| crystal | space group | functional | result |
|---|---|---|---|
| OsRuNa2O6 | P2_1/c, No. 14 | r2SCAN shifted to the HSE06 gap | refractive index for 589 nm light polarised parallel to the b-axis 1.69; refractive index for 589 nm light polarised at an angle of 11° to the a-axis 1.58; refractive index at 589 nm at 25° to the c axis 1.64 |
| ZrCu2TeSe2 | C2/m, No. 12 | r²SCAN | average volume per atom 22 Å3/atom |
| Tc2RbF11 | Ibam, No. 72 | HSE | calculated bandgap 2.3 eV |
| NbZrLaN3 | P2_1/m, No. 11 | r²SCAN | color coordinate L* 65; redness (a*) 1; b* (CIELAB color) -3; CIE 1976 a,b chroma 3 |